DFT results

| crystal | space group | system | method | remark | result | experimental value |
|---|---|---|---|---|---|---|
| (111)-oriented Cu3Au-type PaIr<sub>3</sub> surface | - | - | r²SCAN | - | work function 4.35 eV | - |
| SrYMgTaO6 | P21 | - | r²SCAN | - | volume 12.2 Å³/atom | - |
| Ti<sub>6</sub>CoSi<sub>2</sub> | P-62m | - | r²SCAN+rVV10 | - | shear modulus 89 GPa; Young's modulus 223 GPa | - |
| (0001)-oriented Ir<sub>3</sub>Pt<sub>2</sub>Sn<sub>4</sub>Bi<sub>2</sub> surface | P-3m1 | slab: large | RPBE | - | adsorption energy of H by RPBE 0.56 eV; adsorption energy of O by RPBE 1.49 eV; adsorption energy of H less that of O by RPBE -0.93 eV | - |
| CsNi20Sn4Te8 | P4/mmm | - | r²SCAN+rVV10 | the magnetic order is undecided | magnetic moment 0.06 μB/atom | - |
| titanium tetrafluoride | P1 | - | r²SCAN+U+rVV10 | - | formation energy -3.53 eV/atom | TiF4 (amorphous): formation enthalpy = -1649 kJ/mol |
| SrCaNF | Pmmn | - | HSE06 | - | calculated band gap 2.57 eV | - |
| Tb<sub>3</sub>Au<sub>3</sub>GeSb<sub>3</sub> | R3c | - | r²SCAN | 4f levels left out | calculated band gap 0.00 eV | - |